{"compound": "reaction Mo((CH3)3CN)2Cl2* → Mo((CH3)3CN)Cl2* + (CH3)3CN* on Mo(110) precovered with 9.1 CO per nm²", "system": "1.75 nm² surface supercell", "method": "harmonic transition-state theory on r²SCAN+rVV10//rev-vdW-DF2", "remark": "the same calculation in rev-vdW-DF2 missed its lab check on clean surfaces' barriers; the barrier may be far too high, as the path may not begin at the reactant's lowest pose; the surface itself rearranges; the layer rearranges into a higher form than its reference, and a lower one may exist; any barrier to entering the layer is left out; only an estimate, as no saddle converged; may be too fast, as any rise to the separated fragments isn't counted", "log10 of the reactive uptake coefficient at 300 °C, excluding site blocking by the layer": 0.0}
{"compound": "elementary step RuF5* → RuF4* + F* on F-covered Ru(0001) with 11.8 preadsorbed F atoms per nm²", "system": "1.02 nm² surface supercell", "method": "harmonic transition-state theory on rev-vdW-DF2", "remark": "this method missed its lab check on clean surfaces' barriers; the barrier may be too high, as the path starts above the reactants' lowest state; may be too fast, as any rise to the separated fragments isn't counted", "log10 of the reactive uptake coefficient at 300 °C, excluding site blocking by the layer": -11.6}
{"compound": "reaction Ir(MeCp)(cod)* → Ir(cyclo[C(CH2)CHCHCHCH])(cod)* + H* on Ir(111) precovered with 5.6 NH per nm²", "system": "1.61 nm² cell, cod: 1,5-cyclooctadiene", "method": "harmonic transition-state theory on RPBE//rev-vdW-DF2", "remark": "the layer has a lower arrangement that the search missed; the barrier may be too high, as the path starts above the reactants' lowest state; the search may have missed a lower arrangement of the layer; any barrier to entering the layer is left out; may be too fast, as any rise to the separated fragments isn't counted", "log10 of the reactive uptake coefficient at 300 °C, excluding site blocking by the layer": -20.2}
{"compound": "BH3* dissociation to BH2* + H* on F/Rh(111) with 11.9 F atoms/nm²", "system": "1.01 nm² surface supercell", "method": "harmonic transition-state theory on RPBE//rev-vdW-DF2", "remark": "any barrier to entering the layer is left out", "log10 of the reactive uptake coefficient at 300 °C, excluding site blocking by the layer": -5.3}